Computed values

| Formula | Symmetry | System | Functional | Density of states within about 0.4 eV of the Fermi energy [states/eV per atom] |
|---|---|---|---|---|
| Hf5Te8 | C2/m | I substituting for Te (site 1 of 3), 1 in 16 | rev-vdW-DF2 | 0.524 |
| tetragonal NbHf4N5 | I4/m, no. 87 | neutral N vacancy (next to 5 Hf and 1 Nb), 30-atom cell | DFT-r2SCAN | 0.295 |
| YNi6Ge6 | P-31m | neutral Ni vacancy, 39-atom cell | DFT-HSE06 | 0.338 |
| tetragonal In3Pd12W | P4/mmm, no. 123 | neutral In on the Pd site (site 1 of 5), 32-atom cell | DFT-HSE06 | 0.314 |